Computed values

When a Zr vacancy defect in hafnium zirconium oxide HfZrO4 (Pc) (total magnetization (μB): 1 for q = -1, 0 for q = -2) is calculated with DD-r2SCAN (remark: such barriers missed their lab check, and real ones can be far lower), the classical barrier for electron capture at charge state -1 (configuration-coordinate diagram) is 1.16 eV and the Marcus electron-capture barrier, q = -1 is 1.03 eV. When the reaction Al* + 3 CF3COOH(g) → Al vacancy holding 3 H + Al(CF3COO)3(g) at a top Al atom (originally bonded to 3 O) on bare amorphous Al2O3 (1.11 nm² cell) is calculated with r2SCAN+rVV10 (remark: this method missed its lab check on which materials etch; one patch of a glass that a learned potential made), the overall ΔE per removed atom is -2.82 eV. When an O atom (bonded to 1 In and 2 Zn; 3.31 Å from the defect) at interstitial H (charge -1; as a hydroxyl; nearest metals Ga at 2.5 Å, Zn at 2.7 Å, In at 2.8 Å, Ga at 3.4 Å and Zn at 3.6 Å) in amorphous mixed oxide of indium, gallium and zinc in the atomic proportions 1:1:4 is calculated with DFT-r2SCAN (remark: not checked against measurements; a learned potential made the glass; metals trap two of the electrons, and in HSE06 such forms are almost never as stable as charge +1; includes a lasting rearrangement of the glass; without the cell's charged background, about 0.2 eV higher per unit of positive charge; with the core hole its sign may differ), the O 1s binding energy shift without final-state effects, relative to the O average in the defect-free film is -0.48 eV and the defect-induced initial-state shift in the O 1s binding energy of the same atom is 0.07 eV. When rock-salt GaN co-doped with 25 at.% Mg and 25 at.% Hf (cation basis) (stress-free, Ga24Mg12Hf12N48 SQS supercell, one configuration) is calculated with HSE06 on r2SCAN+rVV10 geometries (remark: this method missed its lab check), the computed band gap (counting any defect levels) is 3.00 eV. We ran DFT-r2SCAN on tetragonal Hf0.5Zr0.5O2:Ti (P42/nmc, Ti at 6.25% of cations) (stress-free, Hf15Zr15Ti2O64 SQS supercell, one configuration) (remark: not checked against measurements; the tetragonal cell has distorted in this method) and found that its shortest pseudocubic lattice parameter is 5.074 angstrom, its intermediate pseudocubic lattice parameter is 5.084 angstrom and its longest pseudocubic lattice parameter is 5.248 angstrom. When gaseous TeHBr (name: bromohydridotellurium) is calculated with ωB97X-D3(BJ), the Te–H separation is 1.652 angstrom, the Te–Br separation is 2.469 angstrom and the Br-Te-H bond angle is 94 deg. We ran HSE06 on r2SCAN geometries on an O atom (bonded to 2 In and 1 Ga; to 3 In and 1 Ga without the defect; 3.33 Å from the defect) at an O vacancy holding one H (charge -1; as H on metal; the missing O was bonded to 3 In and 1 Ga; nearest metals Ga at 1.9 Å, In at 2.6 Å, In at 2.7 Å, In at 3.1 Å and Ga at 3.2 Å) in amorphous InGaZnO4 of low density (5.53 g/cm³) (remark: such values missed their lab check; a learned potential made the glass; metals trap two of the electrons, and in HSE06 such forms are almost never as stable as charge +1; includes a lasting rearrangement of the glass) and found that its ¹⁷O C_Q is 5.49 MHz. When a substitutional Mn impurity at the Ga site in beta-Ga2O3 (charge +1, spin 3/2, on the Ga site with 6 O at a mean 2.00 Å, about Cs symmetry, nucleus: Ga with 4 O at 1.82 to 1.87 Å, 3.35 Å from the atom with the most spin, mean of 2 alike) is calculated with r2SCAN on HSE06 geometries (remark: the isotropic part lacks core polarization; in a test radical the isotropic part was over 25% off the all-electron value), the ⁶⁹Ga isotropic hyperfine coupling is 10.3 MHz and the axial hyperfine coupling constant b of ⁶⁹Ga (with A∥ = a + 2b) is 0.96 MHz. When the reaction B(CH3)3(g) → B(CH3)2* + CH3* (dissociative adsorption) at two bonded surface atoms (bare Si and bare Si) on H-terminated Si(110) except at the reaction site (periodic surface cell, 1.25 nm²) is calculated with RPBE//r2SCAN+rVV10 (remark: r2SCAN+rVV10 missed its lab check on barriers), the ΔE‡ (from the adsorbed state) is 0.58 eV, the energy of the transition state above the separated reactants is 0.80 eV, the activation energy of the reverse reaction is 1.73 eV and the energetic span of the reaction path (largest rise from any state to a later one) is 0.80 eV. When an added Al atom in a-ZrSiO4 (charge: +1, configurational average over supercells) is calculated with r2SCAN+rVV10 on r2SCAN geometries (remark: not checked against measurements; a learned potential made the glass; charge or spin leaves the guest in some cells; an electronic state is unsure), the barrier for 10 Å migration out of its deepest site is 3.43 eV. When HBr-treated bixbyite In2O3(111) (bare before treatment, 0.6 HBr/nm² adsorbed) (1.78 nm^2 surface supercell) is calculated with r2SCAN+rVV10, the Q_Bader (mean, before modification) of surface In that ends up bonded to 1 added Br is 1.90 e, the mean net atomic charge (Bader) after modification, surface In with 1 added Br neighbors is 1.91 e, the starting mean length of the surviving In–O back bonds at surface In to which 1 added Br will be bonded is 2.152 angstrom and the dbb(In–O), mean over intact back bonds, after modification, surface In bonded to 1 added Br is 2.183 angstrom. When H3PO4-assisted hydrolysis of the B–N bond in the SiBN cluster model B(OH)2-NHSiH3 in aqueous solution (explicit solvation by 3 further H2O, 1 mol dm⁻³ etchant, associative mechanism as an alternative to the lowest route found) is calculated with r2SCAN-D4/SMD//B3LYP-D4 (remark: this method missed its lab check), the activation free energy at 25 °C (largest rise from the reactants or any earlier minimum) is 55.2 kJ mol⁻¹. We ran HISS on near-interfacial V_O defect with one S atom added, a-Al2O3 on a-InGaZn4O7 (0.2 Å into the a-Al2O3 from interface 1) (remark: one site in one model; a nearby site is lower; a lower state of another sort isn't counted; a lower structure may be missing; includes a wider rearrangement of the stack; not checked against measurements) and found that its E_bind of S (isolated-atom reference, positive = stable against loss of the atom), EF at the amorphous InGaZn4O7 VBM is 5.72 eV. We ran transition-state theory on rev-vdW-DF2//r2SCAN+rVV10 on bis(tert-butylimido)bis(dimethylamido)molybdenum adsorbed on a full inhibitor layer of 3-hexyne (bound by hexyne → C6H9* + ½ H2; 3.3 per nm²), less one molecule per cell, on clean Mo(110) surface (at a gas pressure of 10 Pa, in a 1.54 nm² simulation cell) (remark: not checked against measurements; with estimated vibrations) and found that its log10 of the equilibrium site occupancy (fraction of sites) by the intact molecule at 250 °C, neglecting reactions is -9.1. When the gas-phase reaction GaF3(SMe2) → GaF3 + Me2S is calculated with CCSD(T)//PBE0-D3(BJ), the bond-breaking enthalpy at 298 K is 127.4 kJ mol⁻¹. When Ru migration by the vacancy mechanism in TiB2 (P6/mmm) (on Ti's site, paired with a vacancy of Ti) is calculated with PBEsol on r2SCAN geometries (remark: not checked against measurements; activation energies built on it missed their lab check), the migration barrier within the (001) plane is 5.89 eV, the upper bound on the barrier to 3D long-range migration, Em is 9.07 eV and the highest saddle-point energy for solute jumps, relative to the most stable solute–vacancy pair is 5.72 eV.